First-principles data

GaAl<sub>4</sub>BAs<sub>6</sub> (space group No. 156) by r2SCAN => bulk modulus 80 GPa
Ga<sub>5</sub>N<sub>2</sub>PAs<sub>2</sub> (space group No. 160) by MACE-MPA-0 (machine-learned potential) => bulk modulus 83 GPa
HfMo<sub>6</sub>P<sub>4</sub> (space group No. 187) by PBEsol => bulk modulus 248 GPa
TiRu<sub>2</sub>Ni (space group No. 123), lattice fixed to that of WRu<sub>2</sub>Ni by MACE-MPA-0 (machine-learned potential) => bulk modulus 175 GPa
V<sub>2</sub>MoFe (space group No. 225) by r2SCAN => bulk modulus 243 GPa
Hf<sub>2</sub>RuAl<sub>3</sub> (space group No. 194) by PET-OMat-S (machine-learned potential) => bulk modulus 137 GPa
Mn<sub>4</sub>FePtNi<sub>4</sub> (space group No. 99) by PBEsol => bulk modulus 173 GPa
MoSn<sub>4</sub>C<sub>5</sub> (space group No. 156) by PET-OMat-S (machine-learned potential) => bulk modulus 132 GPa